Calculated properties

As$_{4}$GeMg$_{2}$Si in No. 82; r2SCAN; formation energy: -0.4 eV per atom
Ba$_{5}$S$_{2}$Se$_{4}$Sr in No. 12; PBEsol; volume: 33 Å³ per atom